Computed values

Calculations on the recoil ejection of CuH from the surface of initially bare Cu(111), then modified (added H: 18.2 per nm²) (kick along the outward normal to the group CuH as a whole with ligands that it shared with its neighbours, which has 9 Cu-Cu, 2 Cu-H and 2 H-Cu bonds to the surface and whose Cu lies 0.85 Å below the highest atom, 0.66 nm² cell at 0 K) with r2SCAN yield a mean d_Cu-Cu to the surface prior to the kick of 2.54 Å, a mean length of its Cu–H bonds with the surface prior to the kick of 1.69 Å, a mean length of its H–Cu bonds with the surface prior to the kick of 1.69 Å, a Cu-H bond length within the group before the kick of 1.69 Å, a pre-recoil total Bader charge of the fragment of 0.02 e and a net Bader charge of the kicked copper atom prior to recoil of 0.25 e.